Simulation summary

p(2×2) asymmetric-dimer reconstruction of clean Ge(100), surface Ge atom (bonded to 3 Ge, and to Mo of the adsorbate; 1.8 Å below the adsorbate-free surface's top heavy atom) beside the adsorbed product of the step MoO2Cl* → MoO2* + Cl* (earlier: MoO2Cl2 dissociates at its bond to Cl), surface concentration Γ = 0.78 nm⁻² by r²SCAN on r²SCAN+rVV10 geometries (remark: the product may have lower forms) => Bader effective charge of germanium in the ground state -0.12 e, net Bader charge of the core-ionized germanium atom, core-hole charge included -0.45 e